Simulation summary

Task: estimate the DFT-LDA result for the (001) face of CaMoO4 (#88) (5.5 Å film).
Answer: average nearest-neighbor distance 1.846 Å, distance between the top and bottom atomic planes of the slab 4.527 Å and minimum interatomic distance 1.739 Å

Q: What does rev-vdW-DF2 give for a 2D sheet of WO2Cl2 (#26) (1 layer)?
A: The average nearest-neighbor distance is 1.997 Å, the height difference Δz between the highest and lowest atoms is 4.567 Å, the unit-cell edge length a is 3.872 Å and the unit-cell edge length b is 7.665 Å.

Q: What does DFT (PBEsol) give for the (010) face of WMo2 (#65) (20.0 Å film)?
A: The average nearest-neighbor distance is 2.683 Å, the distance between the top and bottom atomic planes of the slab is 17.62 Å and the minimum interatomic distance is 2.633 Å.

Task: estimate the DFT (PBEsol) result for the (010) face of brookite TiO2 (#61) (4.6 Å film).
Answer: average nearest-neighbor distance 1.827 Å, distance between the top and bottom atomic planes of the slab 3.926 Å and minimum interatomic distance 1.812 Å